Computed values

bond scission of adsorbed CH₃CH₂CH₂CH₃ that gives CH₃CH₂CH₂CH₂* and H* on molybdenum (110)
functional: rev-vdW-DF2
remark: not checked against measurements
energy of reaction with all species adsorbed separately: -0.75 eV

bare NiAl (110) substrate, surface Al atom (bonded to 6 Ni and 4 Al, and to O of the adsorbate; 0.1 Å above the adsorbate-free surface's top heavy atom) beside intact adsorbed H2O2, at a coverage of 1.08/nm²
functional: RPBE ΔSCF on r2SCAN+rVV10 geometries
remark: its lab check passed, but had no case like this; its calibration, in a metal, may not carry over; at best metastable, as a reacted form is lower
binding energy of the Al 2p3/2 photoemission line (zero at the Fermi level, calibrated using one measured line): 72.80 eV

second intermediate in the aqueous cleavage of the Si-N bond of Si(SiH3)(NH2)2-NHSiH3 (a cluster model of silicon-rich nitride) by HF2⁻, 3 further explicit waters, etchant at 1 mol/L, associative path; at this point: adduct
functional: ωB97M-V/SMD//B3LYP-D4
bond order (Wiberg) of the Si–N linkage to the departing fragment: 0.59
intrinsic atomic orbital (IAO) charge on the Si center: 1.51 e
IAO charge q(N) of the leaving atom: -1.16 e

2H-WSe2 (space group P63/mmc), interstitial Na
functional: r2SCAN+rVV10 with HSE06 band edges + a hydrogenic model with r2SCAN's band mass
remark: a lower state may be missing
(0/+) CTL above the VBM: 1.45 eV
(0/+) CTL below the CBM: 0.06 eV

clean Ir(111), Cl atom (in Cl3MoO; bonded to Mo) of reacted MoOCl4 (split into Cl3MoO (on Ir) and Cl (on Ir)), at a coverage of 0.98/nm²
functional: r2SCAN on r2SCAN+rVV10 geometries
remark: other products may be lower
Bader atomic charge q(Cl) in the electronic ground state: -0.50 e

dissociation of adsorbed AlH₃I into AlH₃* and I* on Al-terminated Al₃Ti(110)
functional: rev-vdW-DF2
remark: this method puts whole depositions too far uphill
energy of reaction with all species adsorbed separately: 0.03 eV

amorphous In-Ga-Zn oxide (In:Ga:Zn = 2:1:3), In atom (neighbours O at 2.09, 2.13, 2.19, 2.22, 2.33 and 2.36 Å; nearest metal Ga at 3.24 Å), defect-free, quenched sample 1
functional: r²SCAN
remark: not checked against measurements; a learned potential made the glass
In 1s binding energy shift without final-state effects, relative to the In average in the defect-free film: 0.10 eV

amorphous InGaZnO4 of low density (5.53 g/cm³), O atom (bonded to 1 In and 2 Ga at 1.85 to 2.21 Å), defect-free, quenched sample 3
functional: r²SCAN
remark: such values missed their lab check; a learned potential made the glass
C_Q (e²qQ/h) of ¹⁷O: 4.27 MHz
EFG tensor asymmetry: 0.39

isolated slab with 6 metal-atom layers built from bulk P21/c HfO₂ in the (001) orientation, NH substituted for O on both faces, 2 per face per 26 Å² cell
functional: r2SCAN on r2SCAN+rVV10 geometries
remark: not checked against measurements; sensitive to the arrangement of H
size of the vacuum-level shift from one face to the other: 0.00 eV

CH3CC adsorbed on Al/Sc-terminated Al3Sc(111)
functional: rev-vdW-DF2
net Bader charge of the adsorbate: -2.84 e
ΔWF on adsorption, 1.16 nm² per adsorbate: -0.24 eV
largest harmonic frequency of the adsorbed species: 2962 1/cm

non-crystalline In–Ga–Zn oxide with [In]:[Ga]:[Zn] = 10:1:1, O atom (neighbours In at 2.02 Å (which has 5 O), In at 2.04 Å (5 O), In at 2.15 Å (4 O); 3.19 Å from the defect) at an O vacancy (charge 0; the missing O was bonded to 2 In and 1 Ga; nearest metals In at 1.7 Å, In at 1.8 Å, Ga at 2.2 Å, In at 3.6 Å and Zn at 3.8 Å), spectrum broadened by 1 eV, photon energies calibrated using the experimental ZnO peak
functional: r2SCAN with a full core hole
remark: such values missed their lab check; a learned potential made the glass; it may ionize in a larger cell
O K-edge absorption onset at a cross section of 0.25 Mb: 531.25 eV
spectral centroid Ec of the oxygen K-edge absorption in the range 528 to 548 eV: 538.47 eV
energy of the 1st of 4 peaks in the oxygen K-edge X-ray absorption spectrum: 533.7 eV
absorption peak position E_peak at the O K edge (peak 2 of 4): 538.0 eV
oxygen K-edge NEXAFS peak position (3rd peak out of 4): 539.9 eV
O K-edge XANES peak energy (peak 4 of 4): 546.2 eV

SiMe3Cl adsorbed on bare TiN(100), coverage 0.86 per nm², intact
functional: rev-vdW-DF2
remark: at best metastable, as a reacted form is lower in r2SCAN+rVV10
shortest bond length between an Cl atom of the adsorbate and an Ti atom of the surface: 2.82 Å

non-crystalline In–Ga–Zn oxide with [In]:[Ga]:[Zn] = 1:3:6, Zn atom (bonded to 4 O; 3.99 Å from the defect) at interstitial H (charge +1; as a hydroxyl; nearest metals Ga at 2.3 Å, Zn at 2.5 Å, In at 2.6 Å, In at 2.9 Å and Ga at 2.9 Å)
functional: r²SCAN
remark: not checked against measurements; a learned potential made the glass; without the cell's charged background, about 0.2 eV higher per unit of positive charge; with the core hole its sign may differ
Zn 1s binding energy shift without final-state effects, relative to the Zn average in the defect-free film: -0.13 eV
initial-state Zn 1s core-level binding energy shift relative to the same atom in the defect-free structure: -0.01 eV

calcium- and zirconium-codoped wurtzite GaN, with 16.7% and 16.7% of cation sites occupied, respectively, stress-free, Ga₃₂Ca₈Zr₈N₄₈ SQS supercell, one configuration
functional: GGA-PBEsol
remark: not checked against measurements
thickness-extensional coupling factor squared, k_t²: 7.4 %

non-crystalline In–Ga–Zn oxide with [In]:[Ga]:[Zn] = 5:1:3, O atom (neighbours Ga at 1.86 Å (which has 4 O), Zn at 1.93 Å (4 O), In at 2.03 Å (6 O); 3.53 Å from the defect) at interstitial H (charge -1; as H on metal; nearest metals Zn at 1.7 Å, Ga at 1.7 Å, Zn at 2.8 Å, Zn at 2.9 Å and Ga at 3.1 Å)
functional: LAK on r2SCAN geometries
remark: such values missed their lab check; a learned potential made the glass; usually not the lowest form at this charge; includes a lasting rearrangement of the glass
C_Q (e²qQ/h) of ¹⁷O: 4.80 MHz
EFG tensor asymmetry: 0.43

Cu (space group Fm3̄m, No. 225), In impurity on the (111) surface, In adatom at an hcp hollow site on the terrace, unreconstructed vicinal (557) surface, A-type steps, terrace width 12.4 Å, one In per 7.6 Å of step length
functional: GGA-PBEsol
remark: converged only to about 0.04 eV
work-function shift Δφ with respect to the clean surface: -0.31 eV

surface reaction BHOCH(CH₂N(CH₃)₂)(CH₃)(ads) → BOCH(CH₂N(CH₃)₂)(CH₃)(ads) + H(ads) on Ni(111)
functional: rev-vdW-DF2
stretched B-H bond length in the TS geometry (bond breaking): 1.88 Å
rigid-slab imaginary frequency at the first-order saddle point, given as a positive number: 550 1/cm
net QTAIM charge on the adsorbate in the transition state: 0.06 e
ZPE correction to Ea,fwd: -0.07 eV

fragmentation of gas-phase Ga(SH)₃⁺ to SH⁺ and neutral Ga(SH)₂
functional: ωB97M-V//ωB97X-D3(BJ)
remark: not checked against measurements
ΔE_diss(0 K): 4.40 eV

adlayer of Cp on Si-terminated MnP-type RhSi(011) (axes b < a < c), 1.58 nm² surface supercell
functional: RPBE//rev-vdW-DF2
remark: not checked against measurements
adsorbate formation energy averaged over the layer, 0.6 nm⁻², with chemical potentials set by CH₄(g) and H₂(g): 6.45 eV
adsorbate formation energy averaged over the layer, 1.3 nm⁻², with chemical potentials set by CH₄(g) and H₂(g): 6.59 eV
adsorbate formation energy averaged over the layer, 1.9 nm⁻², with chemical potentials set by CH₄(g) and H₂(g): 6.65 eV
adsorbate formation energy averaged over the layer, 2.5 nm⁻², with chemical potentials set by CH₄(g) and H₂(g): 6.62 eV
adsorbate formation energy averaged over the layer, 3.2 nm⁻², with chemical potentials set by CH₄(g) and H₂(g): 6.71 eV
adsorbate formation energy averaged over the layer, 3.8 nm⁻², with chemical potentials set by CH₄(g) and H₂(g): 6.82 eV

the reaction SiH2N(CH3)2* → N(CH3)2* + SiH2* on Ni-terminated δ-Ni2Si(100) (axes b < a < c)
functional: RPBE//rev-vdW-DF2
remark: not checked against measurements
energy of reaction with all species adsorbed separately: 0.77 eV

the gas-phase dissociative ionization e⁻ + TaO(OH)3 → Ta(OH)3⁺ + O + 2 e⁻
functional: B2GP-PLYP-D3(BJ)//ωB97X-D3(BJ)
remark: not checked against measurements
0 K thermochemical threshold energy: 14.42 eV

amorphous Ga-Zn oxide (Ga:Zn = 1:5), O atom (bonded to 1 Ga and 2 Zn; 3.42 Å from the defect) at an O vacancy (charge +2; the missing O was bonded to 4 Zn; nearest metals Zn at 2.4 Å, Zn at 2.5 Å, Zn at 2.5 Å, Zn at 2.7 Å and Zn at 3.6 Å)
functional: r²SCAN
remark: such values missed their lab check; a learned potential made the glass
C_Q (e²qQ/h) of ¹⁷O: 4.80 MHz
EFG tensor asymmetry: 0.58

amorphous indium-gallium oxide (1:5 In:Ga), In atom (neighbours O at 2.02, 2.02, 2.07 and 2.09 Å; nearest metal Ga at 3.37 Å; 5.76 Å from the defect) at interstitial H (charge 0; as a hydroxyl; nearest metals Ga at 2.1 Å, Ga at 2.4 Å, In at 2.7 Å, Ga at 2.7 Å and Ga at 3.3 Å)
functional: r²SCAN
remark: not checked against measurements; a learned potential made the glass; this method's Ga and In couplings were 30 to 70% too small in two measured radicals; the isotropic part lacks core polarization; this form is never the stable one in HSE06
a_iso(¹¹⁵In): 54.2 MHz
¹¹⁵In hyperfine coupling tensor principal component (smallest in magnitude): 54.0 MHz
principal ¹¹⁵In hyperfine coupling constant of intermediate magnitude: 54.1 MHz
¹¹⁵In HFCC (largest-magnitude principal component): 54.6 MHz

Cl⁻ formation from gaseous GaCl₂(NC₄H₈) by electron-induced ion-pair dissociation, leaving GaCl(NC₄H₈)⁺, ligand: pyrrolidino
functional: ωB97M-V//ωB97X-D3(BJ)
remark: not checked against measurements
0 K thermochemical threshold energy: 7.80 eV

gas-phase diatomic NiBr dissociating to Ni + Br
functional: CCSD(T)//ωB97X-D3(BJ)
remark: not checked against measurements; includes a large, rough spin-orbit shift
bond dissociation energy (BDE) at 0 K: 3.38 eV

a-Al₂O₃ (7.2 OH/nm²), reaction O-H* + AlMe2(OiPr) → O-AlMe2* + iPrOH (AlMe2(OiPr) = isopropoxodimethylaluminium) at a full inhibitor layer of acetic acid (bound by AcOH + OH* → C2H3O2* + H2O; 5.4 per nm²), less one molecule per cell,, 1.11 nm² surface unit cell
functional: r2SCAN+rVV10
remark: not checked against measurements; one patch of a glass that a learned potential made; the reference layer relaxed to a lower form; the slab has a lower form
ΔETS (vs. separated reactants): 0.02 eV
activation energy Ea referenced to the adsorbed state: 1.71 eV
shift of the transition-state energy by the inhibitor, inhibited less uninhibited surface, each at its best site: 2.43 eV
final-state energy with products adsorbed, relative to reactants at infinite separation: -0.78 eV
ΔE, separated reactants → separated products: -0.58 eV

monoclinic ZrO2 (space group P21/c), interstitial N, charge +1, C1 symmetry, local vibrational mode: the only one
functional: RPBE at r2SCAN's lattice
remark: its lab check passed, but had no case like this
harm. freq.: 851 1/cm

amorphous indium-gallium oxide (1:1 In:Ga), In atom (neighbours O at 2.13, 2.19, 2.22, 2.23, 2.23 and 2.29 Å; nearest metal Ga at 3.09 Å; 4.83 Å from the defect) at an O vacancy (charge +1; the missing O was bonded to 1 In and 2 Ga; nearest metals Ga at 1.7 Å, Ga at 1.7 Å, In at 2.6 Å, In at 3.6 Å and In at 3.9 Å)
functional: HSE06 on r2SCAN geometries
remark: a learned potential made the glass; this form is never the stable one in HSE06
s-projected atomic spin population (PAW sphere): 0.002 electrons
p-electron spin moment of the atom within its PAW sphere: 0.001 electrons
d-projected spin population within the atomic PAW sphere: 0.001 electrons

(CH₃)₃CN adlayer on Si-terminated TaSi₂(101̄2), 1.53 nm² surface supercell
functional: rev-vdW-DF2
remark: not checked against measurements; the surface itself rearranges; may be far too high, as forms that rebuild the surface were set aside
adsorbate formation energy, averaged over all adsorbates at 4.6/nm², with respect to CH₄(g), NH₃(g) and H₂(g): 2.83 eV

Si₂N₂O (space group Cmc2₁, No. 36), Si-site vacancy, total magnetic moment 0 μB for q = 0 and 1 μB for q = -1, metastable configuration at q = 0
functional: HISS
remark: one charge is never the lowest (negative U)
configuration coordinate displacement ΔQ for the 0/-1 transition: 7.72 amu^½ Å
ΔR_max between charge states 0 and -1: 0.81 Å

clean Ru(0001), reaction RuCpEt(CO)2 → C9H9O2Ru* + H* (by C-H scission; RuCpEt(CO)2 = dicarbonyl(cyclopentadienyl)(ethyl)ruthenium) at a full inhibitor layer of acetic acid (bound by AcOH → C2H3O2* + ½ H2; 7.6 per nm²), 10 Pa gas pressure, 1.57 nm² cell
functional: transition-state theory on optB88-vdW//r2SCAN+rVV10
remark: not checked against measurements; from a constrained structure, not a true saddle; the final products' energy is unknown; the inhibitors move aside, over an unknown barrier; with estimated vibrations
log10(r_net / s⁻¹) per site at 150 °C, competing reactions neglected: -41.0
log10(r_net / s⁻¹) per site at 250 °C, competing reactions neglected: -33.8
log10(r_net / s⁻¹) per site at 350 °C, competing reactions neglected: -28.8

amorphous In-Ga-Zn oxide (In:Ga:Zn = 1:1:4), O atom (bonded to 1 In and 3 Zn at 1.92 to 2.19 Å), defect-free, quenched sample 4
functional: LAK on r2SCAN geometries
remark: such values missed their lab check; a learned potential made the glass
C_Q (e²qQ/h) of ¹⁷O: -2.27 MHz